Crystal; System; Method; Remark; C IAO charge (ground state) [e]
model 4 of a 4H-SiC slab with SiO2-covered polar surfaces; "C atom (bonded to 1 C at 1.64 Å and 3 Si at 1.90 to 1.93 Å; 2.6 Å from the defect's centre; 1.3 Å into the 4H-SiC from the interface at the Si face (0001) of 4H-SiC) at a regular C-C bond with added H (charge +1; 0.2 Å into the 4H-SiC from the interface at the Si face (0001) of 4H-SiC) in a stack"; HSE06; "one small model of the interface; the passivant doesn't stay bonded at the defect"; -0.80